Q: What does MACE-MPA-0 (machine-learned potential) give for Cs2ScTa2O8 [P4/mmm]?
A: The volume is 17.4 Å³/atom.

Q: What does GGA-PBE give for a sheet of WTe<sub>2</sub>?
A: The lowest optical phonon at the zone centre (negative if imaginary) is 118.2 cm⁻¹.